Computed values

Within GGA-PBEsol, Mg diffusion along the (10-11)[1-210] symmetric tilt grain boundary in hcp Ru (remark: the same calculation in r2SCAN missed its lab check) is found to have an energy of Mg in the substitutional position above its ground-state configuration there of 0.00 eV and an E(Mg_Ru + V_Ru pair) − E(most stable Mg state there) of 1.68 eV.